Calculated properties

With PBEsol+D3(BJ), we obtain for the (100) Al2As3B surface (Imm2) (11.2 Å slab) (remark: doubtful: it includes the strain energy of another functional's geometry) a specific surface energy of 1.05 J/m2.
Calculations on a (001)-oriented film of CaIrO3 (film thickness ~10 Å) with HISS yield a calculated band gap Eg of 0.00 eV.
Calculations on the (0001) surface of Ti2VMo2 (R-3m) (9.0 Å film) with HSEsol (remark: doubtful: it includes the strain energy of another functional's geometry) yield a specific surface energy of 2.66 J/m2.
Calculations on Pb substituting for Ag in AgInSe2 (R-3m) (1 in 7) with DFT (r2SCAN) yield a cell length a of 3.989 angstrom, a c-axis lattice parameter of 20.11 angstrom, an average distance from the impurity site to the 6 nearest atoms of 2.967 angstrom and a volume change per atom of 2.371 %.